Calculated properties

At the HSE06 level, YAgO2 (R-3m) shows an E_f of -2.37 eV per atom.
At the r2SCAN level, RaSiO₃ (P2₁2₁2₁) shows an E_f of -3.17 eV per atom.
At the HSE06 level, PtMgO₂ (C2/m) shows an E_f of -1.43 eV per atom.
At the r2SCAN+U level, Pt₂NiMgO₆ (R3) shows an E_f of -1.29 eV per atom.